LAK + Landauer transport run on B at the Σ7(321)[-111] symmetric tilt GB in fcc Ir, interstitial occupancy, solute areal density of 3.62×10¹⁴ cm⁻² (remark: the same calculation in r2SCAN missed its lab check on pure metals' clean boundaries; may not be converged) finished: change in specific resistance relative to the clean grain boundary = -0.15 fΩ m², specific resistance (resistance × area) = 0.666 fΩ m², mean electron reflectivity = 56.8 %, Landauer conductance per unit area = 0.8526 ×10¹⁵ S/m²
PBEsol + Landauer transport run on Cu at the (11-22)[1-100] symmetric tilt grain boundary in hcp Ru, replacing Ru, 1.06 solute atoms per nm² (remark: the same calculation in r2SCAN missed its lab check on pure metals' clean boundaries; may not be converged) finished: change in specific resistance relative to the clean grain boundary = 0.060 fΩ m², specific resistance (resistance × area) = 0.453 fΩ m², mean electron reflectivity = 43.1 %, Landauer conductance per unit area = 0.9511 ×10¹⁵ S/m²
LAK + Landauer transport run on zinc at the Σ13 (320) symmetric tilt boundary about the [001] axis in fcc copper, replacing Cu, 4.34 solute atoms per nm² (remark: the same calculation in r2SCAN missed its lab check on pure metals' clean boundaries; may not be converged) finished: change in specific resistance relative to the clean grain boundary = -0.004 fΩ m², specific resistance (resistance × area) = 0.116 fΩ m², mean electron reflectivity = 11.9 %, Landauer conductance per unit area = 1.025 ×10¹⁵ S/m²
LAK + Landauer transport run on O at the asymmetric 33.6° grain boundary (-2 -13 5)/(-3 -3 2) (Σ33) in bcc Mo, lowest-energy configuration found, 2.86 solute atoms/nm² (remark: the same calculation in r2SCAN missed its lab check on pure metals' clean boundaries) finished: change in specific resistance relative to the clean grain boundary = 0.14 fΩ m², specific resistance (resistance × area) = 1.03 fΩ m², mean electron reflection probability for incidence from the (-2 -13 5) grain = 54.9 %, mean electron reflection probability for incidence from the (-3 -3 2) grain = 54.4 %, Landauer conductance per unit area = 0.5322 ×10¹⁵ S/m²
LAK + Landauer transport run on O solute at the 52.2° asymmetric (3 -4 0)/(2 -11 10) boundary, Σ75, in FCC Rh, lowest-energy configuration found, 5.54 solute atoms/nm² (remark: the same calculation in r2SCAN missed its lab check on pure metals' clean boundaries; the solute changed the boundary's structure) finished: change in specific resistance relative to the clean grain boundary = 0.141 fΩ m², specific resistance (resistance × area) = 0.544 fΩ m², mean electron reflection probability for incidence from the (3 -4 0) grain = 56.2 %, mean electron reflection probability for incidence from the (2 -11 10) grain = 55.8 %, Landauer conductance per unit area = 1.030 ×10¹⁵ S/m²
LAK + Landauer transport run on Cl-for-Si substitution at the (101) twin boundary of MnP-structure NiSi, areal solute density 0.99 atoms/nm² (remark: the same calculation in r2SCAN missed its lab check on pure metals' clean boundaries; a lower structure may exist; may not be converged) finished: change in specific resistance relative to the clean grain boundary = 0.48 fΩ m², specific resistance (resistance × area) = 2.23 fΩ m², mean electron reflectivity = 58.0 %, Landauer conductance per unit area = 0.2597 ×10¹⁵ S/m²
LAK + Landauer transport run on O interstitial at the Σ3 (111)[1-10] symmetric tilt grain boundary of CsCl-type NiAl, areal solute density 7.04 atoms/nm² (remark: the same calculation in r2SCAN missed its lab check on pure metals' clean boundaries; may not be converged) finished: change in specific resistance relative to the clean grain boundary = 0.248 fΩ m², specific resistance (resistance × area) = 0.966 fΩ m², mean electron reflectivity = 51.0 %, Landauer conductance per unit area = 0.5284 ×10¹⁵ S/m²
r2SCAN + Landauer transport run on C at the asymmetric 35.4° grain boundary (1 -4 1)/(-11 -4 5) (Σ27) in L12 Al3Sc, lowest-energy configuration found, 1.88 solute atoms/nm² (remark: this method missed its lab check on pure metals' clean boundaries) finished: change in specific resistance relative to the clean grain boundary = 0.193 fΩ m², specific resistance (resistance × area) = 1.96 fΩ m², mean electron reflection probability for incidence from the (1 -4 1) grain = 53.3 %, mean electron reflection probability for incidence from the (-11 -4 5) grain = 52.3 %, Landauer conductance per unit area = 0.2695 ×10¹⁵ S/m²